Computed values

- monoclinic ordered HfTa0.5Nb0.5C2 in P2/m, monoclinic: HSE06 DOS within ~0.2 eV of EF 0.261 states/eV per atom
- orthorhombic Hf2ZrGa3Al6 in Fmmm, orthorhombic, +1.6% biaxial strain in the (001) plane, other dimensions held: optB88-vdW DOS within ~0.4 eV of EF 0.323 states/eV per atom
- rhombohedral Mg2Zn3Al in R-3m, rhombohedral, +0.8% biaxial strain in the (0001) plane: N12 cell volume per atom 16.9 Å³/atom
- trigonal TiPd2O6 in P-31m, trigonal: vdW-DF-cx cell volume per atom 10.4 Å³/atom
- hexagonal molybdenum monophosphide, -1% biaxial strain in the (11-20) plane: PBEsol lowest q = 0 optical phonon frequency ν_opt (minus sign if imaginary) 419.3 cm^-1, total EPC strength λ 0.263, average distance an electron travels between collisions at room temperature 11.50 nm
- tetragonal Ta2CoRu5 in I4/mmm, tetragonal, at 1.5 GPa: r2SCAN lowest q = 0 optical phonon frequency ν_opt (minus sign if imaginary) 65.90 cm^-1
- Hf2Si2TeSe in P4mm: r2SCAN lowest q = 0 optical phonon frequency ν_opt (minus sign if imaginary) 70.56 cm^-1
- monoclinic In4NSbPAs in Cm, monoclinic, -0.75% uniaxial strain along [010]: PBEsol (remark: without LO-TO splitting) highest Γ-point phonon frequency 488 cm^-1
- AgTaO3 in C2/m, -1.6% biaxial strain in the (010) plane: HISS calculated energy gap 4.06 eV
- monoclinic La2AgIn3 in Cm, monoclinic: HSE06 cell volume per atom 27.5 Å³/atom
- monoclinic Mg6SSe2Te3 in Pm, monoclinic, +2.4% biaxial strain in the (100) plane: LDA (VWN) calculated minimum direct band gap 1.798 eV
- hexagonal Hf2VC in P63/mmc, hexagonal: HSE06 calculated energy gap 0.00 eV